A pair made of an O vacancy defect and a Sn dopant on a Ga site in β-gallium oxide (on a 6-coordinated Ga (⟨Ga–O⟩ = 2.00 Å) and a 4-coordinated O (⟨O–Ga⟩ = 2.01 Å), M = 1 μB (q = +2) and 0 μB (q = +1), metastable structure at q = +2, +1) was studied in HSE06 hybrid DFT (remark: one charge is never the lowest (negative U); the pair isn't bound at some charges; the host also self-traps holes; such energies were too low in their lab check), where its vertical photoluminescence energy for hole capture at charge +1 equals 1.18 eV and its vertical valence-band-to-defect transition energy, initial charge +2 equals 3.65 eV.